First-principles data

Within rev-vdW-DF2//r2SCAN+rVV10, the reaction Al* + 3 F* + HNMe2(g) → Al vacancy + AlF2(NMe2)(g) + HF(g) at a top Al atom (originally bonded to 5 F) on alpha-AlF₃(112̄0) (1.39 nm² cell) (remark: r2SCAN+rVV10 missed its lab check on which materials etch) is found to have an energy of the overall reaction per atom removed of 4.37 eV.